First-principles data

near-interface Si dangling bond with three Si neighbours in HfO2/SiO2/Si(001), 0.6 Å into the Si from interface 4, the lower (001) face of Si against SiO2, total charge 0, reaction: Si-H + H2O → Si-OH + H2; RPBE (remark: one path at one site in one model; an end point may not be fully relaxed; the path dips below its start; the products have a lower arrangement; not checked against measurements); ΔE = E_final − E_initial -0.07 eV
Si dangling bond bonded to two C atoms and one N atom near the interface between nitrided SiO2 and 4H-SiC(11-20), 0.6 Å into the 4H-SiC from interface 1, total charge 0, reaction: Si• + HCl → Si-Cl + H; DFT-r2SCAN (remark: one path at one site in one model; the start is hardly a minimum; the reactants have a lower arrangement; the products have a lower arrangement; not checked against measurements); ΔE = E_final − E_initial -0.44 eV
a Si dangling bond (backed by one Ge, one O and one Si) near the interface of HfO2/SiO2 on Si0.75Ge0.25(001) strained to Si, 0.6 Å into the Si0.75Ge0.25 from interface 1, the upper (001) face of Si0.75Ge0.25 against SiO2, total charge 0, reaction: Si• + H2S → Si-SH + H; DFT-r2SCAN (remark: one path at one site in one model; the released atom ends up bonded, not free; not checked against measurements); ΔE = E_final − E_initial 0.00 eV
V_O near the Al2O3/In0.5Ga0.5As(001) interface (As-terminated In0.5Ga0.5As), 1.0 Å into the amorphous Al2O3 from interface 1, the upper As-terminated (001) face of In0.5Ga0.5As against Al2O3, total charge +1, reaction: H in the O vacancy → the vacancy + H on a nearby anion; DFT-r2SCAN (remark: one path at one site in one model; not checked against measurements); ΔE = E_final − E_initial 1.68 eV
regular Si-Si bond near the SiO2/Si(001) interface, 0.2 Å into the amorphous SiO2 from interface 2, total charge 0, reaction: Si-Si + HF → Si-F + H-Si; DFT-HSE06 (remark: one path at one site in one model; not checked against measurements); ΔE = E_final − E_initial -1.16 eV
near-interface Si dangling bond with three Si back-bonds at Al2O3/Si(001), 0.9 Å into the Si from interface 1, the upper (001) face of Si against Al2O3, total charge 0, reaction: Si-H + H′2 → Si-H′ + HH′; r2SCAN+rVV10 (remark: one path at one site in one model; the same calculation in HSE06 missed its lab check); ΔE = E_final − E_initial 0.00 eV